Computed values

Al at infinite dilution in BaNi9As5 (No. 194) was studied in r2SCAN (remark: it replaces As), where its solution energy referenced to the solute chemical potential at saturation equals 0.64 eV and its relaxation volume ΔV_rel equals 1.5 Å³ per solute atom.

Si at infinite dilution in ErCu4Al8 (No. 139) was studied in r2SCAN (remark: it replaces Al), where its solution energy referenced to the solute chemical potential at saturation equals 0.97 eV and its relaxation volume ΔV_rel equals -1.8 Å³ per solute atom.

Rh at infinite dilution in orthorhombic palladium monosilicide was studied in r2SCAN (remark: it replaces Pd), where its solution energy referenced to the solute chemical potential at saturation equals -0.07 eV and its relaxation volume ΔV_rel equals -2.5 Å³ per solute atom.

Within r2SCAN, Ta at infinite dilution in LiYbSb (No. 62) (remark: it replaces Yb) is found to have a solution energy referenced to the solute chemical potential at saturation of 2.53 eV, a relaxation volume ΔV_rel of -16.6 Å³ per solute atom and an impurity magnetic moment of 1.7 μ_B.

A dilute Zr solute in L12 Cu3Au (Pm-3m) was studied in r2SCAN (remark: it replaces Cu), where its solution energy referenced to the solute chemical potential at saturation equals 1.83 eV and its relaxation volume ΔV_rel equals 11.9 Å³ per solute atom.

Cr at infinite dilution in Mo5Ge3 (No. 140) was studied in r2SCAN (remark: it replaces Mo), where its solution energy referenced to the solute chemical potential at saturation equals 0.00 eV, its relaxation volume ΔV_rel equals -3.0 Å³ per solute atom and its impurity magnetic moment equals 2.0 μ_B.

Te at infinite dilution in TiW3 (No. 225) was studied in r2SCAN (remark: it replaces W), where its solution energy referenced to the solute chemical potential at saturation equals 2.53 eV and its relaxation volume ΔV_rel equals 4.8 Å³ per solute atom.

Within r2SCAN, dilute nitrogen replacing boron in dicobalt boride (No. 140) is found to have a solution energy referenced to the solute chemical potential at saturation of 4.39 eV, a relaxation volume ΔV_rel of 0.3 Å³ per solute atom and an impurity magnetic moment of 0.1 μ_B.